Computed values

When ThNiCu2(10-17) (space group R-3m) (spin-paired calculation) is calculated with r²SCAN, the specific surface energy is 1.5 J m⁻². We ran DD-RSH-CAM on B10O9N4 (space group P-6) and found that its theoretical minimum direct energy gap less the fundamental gap with the dielectric-dependent range-separated hybrid DD-RSH-CAM is 0.00 eV. We ran r²SCAN on Pt2FeAl (space group P4/mmm) (remark: the magnetic order is undecided) and found that its maximum local magnetic moment is 3.32 μB and its energy gain of the FM state over the most stable alternative spin configuration is -3 meV per magnetic atom. When foordite tin niobate is calculated with r²SCAN, the formation energy per atom is -2.6 eV/atom. When Ga4Ge9P10Te3 (space group Pm-3) is calculated with HSE, the theoretical lowest direct bandgap is 0.55 eV. When Ba2InSbO6 (space group Fm-3m) is calculated with r²SCAN, the compression modulus is 149 GPa. We ran r²SCAN on RbBaTaNb4O9 (space group P4mm) and found that its calculated density is 7.22 g/cm3, its decomposition energy (negative if stable) is 29 meV per atom, its E_coh is 6.58 eV/atom and its total density of states (TDOS) at E_F is 0.21 per eV per atom. We ran HSE on ZnSiN2 (space group P-4m2) and found that its formation energy per atom is -0.8 eV/atom. When LaCdTiNbO7(010) (space group Imma) is calculated with GGA-PBEsol, the specific surface energy is 1.0 J m⁻². When the (110) surface of RbBaScMoO6 (space group F-43m) is calculated with r²SCAN, the specific surface energy is 1.0 J m⁻². We ran r²SCAN on Co2HfSi (space group P63/mmc) and found that its calculated density is 10.51 g/cm3, its decomposition energy (negative if stable) is 44 meV per atom, its E_coh is 5.72 eV/atom and its total density of states (TDOS) at E_F is 0.48 per eV per atom. When In8As6Te3 (space group Cm) is calculated with r2SCAN+rVV10, the mean atomic volume is 30 Å^3/atom. We ran derived from a search for surface states (r2SCAN) on BeSi4O9 (space group C2) and found that its semi-local surface gap normalised to the bulk value, E_g,surf/E_g,bulk is 84 %. When LuCuO2 (space group R-3m) is calculated with the study of doping limits (r2SCAN, against HSE06's band edges), the E_F − E_V at the p-type doping limit is -0.20 eV. We ran HSE06+D3 on Cu3AsO4 (space group I-42m) and found that its theoretical electronic band gap is 0.6 eV. When As15Te2S16Br15 (space group P1) (no spin) is calculated with HSE06+D3, the mean atomic volume is 24 Å^3/atom. We ran r2SCAN+rVV10 on chalcopyrite silver thioaluminate(102) (space group I-42d) and found that its specific surface energy is 0.8 J m⁻². When GdY7Si8O28 (space group P1) is calculated with PBE0, the calculated density is 4.24 g/cm3 and the decomposition energy (negative if stable) is 10 meV per atom. When NaBa2PI2 (space group P-3m1) is calculated with r2SCAN+rVV10, the modulus of rigidity (G) is 14 GPa and the E is 36 GPa. We ran r²SCAN on KIn3Cr2V2Cl12 (space group C2) and found that its compression modulus is 34 GPa. We ran HSE on Zn10Pt3O16 (space group Pmmm) and found that its theoretical electronic band gap is 2.9 eV. When Pd4In3Ga (space group P31) is calculated with r²SCAN, the calculated density is 10.16 g/cm3, the decomposition energy (negative if stable) is 20 meV per atom, the E_coh is 3.87 eV/atom and the total density of states (TDOS) at E_F is 0.31 per eV per atom. When K2Ba5F12(0001) (space group R-3m) is calculated with r2SCAN+rVV10, the IP is 5.6 eV. We ran HSE on Hf2TiO6 (space group P21/c) and found that its theoretical lowest direct bandgap is 4.85 eV and its theoretical energy gap including spin-orbit interaction is 4.80 eV.